First-principles data

| formula | functional | remark | result |
|---|---|---|---|
| cubic InSb(100) on top of tetragonal FeF2(001) | r2SCAN+rVV10 | - | work of separation (WoS) 0.78 J m⁻²; d_min (film–substrate) 2.32 Å; interfacial dipole 0.17 eV |
| orthorhombic TiSi(001) on top of anti-bixbyite Mg3P2(110) | r2SCAN+rVV10 | this method failed a lab check: work of separation | work of separation (WoS) 1.27 J m⁻² |
| rock-salt HoS(100) on top of cubic Co2MnSi(110) | r2SCAN+rVV10 | - | work of separation (WoS) 2.17 J m⁻²; d_min (film–substrate) 2.61 Å; contact potential difference Φ(HoS) − Φ(Co2MnSi) -2.26 eV |
| tetragonal PtS(110) on top of cubic CoCr2O4(111) | r2SCAN+rVV10 | - | work of separation (WoS) 1.50 J m⁻²; d_min (film–substrate) 2.08 Å; interfacial dipole 0.43 eV |
| film of Cu3Au(111) on Al-terminated LiAlO2(101) (γ-LiAlO2 structure) | r2SCAN+rVV10 | this method failed a lab check: a work of adhesion's change between two substrates | interfacial cleavage energy 1.25 J m⁻²; work of adhesion (limited to the metal's work of cohesion) 1.25 J m⁻²; contact angle (CA) 104 deg |
| orthorhombic ScAlO3(100) on top of cubic InP(110) | r2SCAN+rVV10 | - | work of separation (WoS) 0.61 J m⁻²; d_min (film–substrate) 1.69 Å; interfacial dipole -0.88 eV |
| trigonal HfS2(0001) on top of orthorhombic V2MoO8(010) | r2SCAN+rVV10 | - | work of separation (WoS) 0.29 J m⁻²; d_min (film–substrate) 3.04 Å; interfacial dipole -0.19 eV |
| rhombohedral KPrS2(10-14) on top of monoclinic ScTaO4(110) | r2SCAN+rVV10 | - | work of separation (WoS) 0.72 J m⁻²; d_min (film–substrate) 2.22 Å; interfacial dipole -0.34 eV |
| marcasite-type CuSe2(101) on top of cubic KCl(100) | r2SCAN+rVV10 | this method failed a lab check: work of separation | work of separation (WoS) 0.26 J m⁻² |
| hexagonal YCu5(0001) on top of tetragonal YPO4(110) | r2SCAN+rVV10 | this method failed a lab check: work of separation | work of separation (WoS) 1.22 J m⁻² |
| film of Ru(0001) on HfO2(210) (polar orthorhombic hafnia structure) | r2SCAN+rVV10 | this method failed a lab check: a work of adhesion's change between two substrates | interfacial cleavage energy 1.65 J m⁻²; work of adhesion (limited to the metal's work of cohesion) 1.65 J m⁻²; contact angle (CA) 119 deg |
| tetragonal BaO2(110) on top of hexagonal BN(0001) | r2SCAN+rVV10 | - | work of separation (WoS) 0.41 J m⁻²; d_min (film–substrate) 3.12 Å; interfacial dipole -0.06 eV |